Calculated properties

Crystal, Space group, System, Method, Result
monoclinic In₂GaSb₃ (indium gallium antimonide), "C2/m, #12", -, DFT-PBEsol, N(E) within ~0.4 eV of EF 0.383 states/eV per atom; modulus of rigidity (Hill average) 19.50 GPa; Hill-averaged Young's modulus 51.22 GPa; Poisson's ratio from the Hill-averaged bulk and shear moduli 0.313; longitudinal wave velocity of the polycrystalline aggregate 3.166 km/s; aggregate shear-wave velocity VS 1.651 km/s
tetragonal Au₂CuAlTe₄ (gold copper aluminum telluride), "I4̄2m, #121", "Zn dopant on a Cu site (Zn_Cu), 1 of 4 replaced", PBEsol+D3, N(E) within ~0.4 eV of EF 0.486 states/eV per atom